First-principles data

Compound; Case; Functional; Remark; Result
Sn on Zn's site near the interface of amorphous Al2O3 on amorphous InGaZn4O7; 3.7 Å into the amorphous InGaZn4O7 from interface 2, at a site bonded to 5 O, Fermi level at the VBM of amorphous InGaZn4O7, against grey Sn and hcp Zn; HSE06; "one site in one model; a hybrid's energy for a metal is a doubtful reference; not checked against measurements"; E_f (q = +2) -4.31 eV
loss of one Cl atom from adsorbed AlCl2F to the surface, forming AlClF* and Cl*, on Al-terminated NiAl(100); -; RPBE//rev-vdW-DF2; -; "barrier height from the adsorbed reactant to the transition state 0.21 eV; TS energy vs. gas-phase reactant -1.77 eV"